First-principles data

At the optB88-vdW//r2SCAN+rVV10 level, an inhibitor layer of CF3C2H4SH (bound by CF3C2H4SH + OH* → C3H4SF3* + H2O) on a-Al2O3 (7.2 OH/nm²) (1.11 nm² of surface per supercell) (remark: r2SCAN+rVV10 missed its lab check on layers' densities and losses; one patch of a glass that a learned potential made; the slab has a lower form) shows a differential adsorption reaction energy per molecule, 0 → 0.9 molecules/nm² (negative = exothermic) of -0.17 eV and a differential adsorption reaction energy per molecule, 0.9 → 1.8 molecules/nm² (negative = exothermic) of -0.25 eV.